MACE-MPA-0+D3(BJ) (machine-learned potential) gives Rh_Ga (6-fold site) in β-Ga2O3 (1 out of 12) a substitutional energy of 3.48 eV. r²SCAN gives Bi substituting for Ge (site 3 of 6) in SnSi3CGe3 (Pm) (1 in 12) a substitutional energy of 1.52 eV.